When Gd2MnSbO7 (Imma, #74) is calculated with r²SCAN+U, the μ0M is 0.93 T.
When GdTa6Cl18 (R-3, #148) is calculated with r²SCAN+rVV10, the μ0M is 0.15 T.
We ran r²SCAN+rVV10 on CrSAt (Pmmn, #59) and found that its μ0M is 0.44 T.
We ran r²SCAN+rVV10 on La4Bi2N (I4/mmm, #139) and found that its μ0M is 0.11 T and its P(EF) is -17 %.
We ran r²SCAN+U+rVV10 on Cs6Mn3Cl14 (P3, #143) and found that its μ0M is 0.19 T.
When Sr2Ca3Sb3 (P63/mcm, #193) is calculated with r²SCAN+rVV10, the μ0M is 0.040 T and the P(EF) is -27 %.
When BaMn3Cr4O12 (Im-3, #204) is calculated with r²SCAN+U, the μ0M is 1.31 T and the P(EF) is 100 %.
We ran r²SCAN on Nb3Ru4Ga (R-3m) and found that its μ0M is 0.039 T and its P(EF) is 52 %.
When Ni5Pt6Zn (Cmmm, #65) is calculated with r²SCAN, the μ0M is 0.47 T and the P(EF) is -60 %.
We ran r²SCAN+U on A-site-ordered perovskite BiCu3Mn4O12 and found that its μ0M is 0.60 T and its P(EF) is 100 %.
When NiRuAs4 (P2/m, #10) is calculated with r²SCAN, the μ0M is 0.045 T and the P(EF) is 42 %.
When Co3Ga3Ge (R-3m, #166) is calculated with r²SCAN, the μ0M is 0.21 T and the P(EF) is 22 %.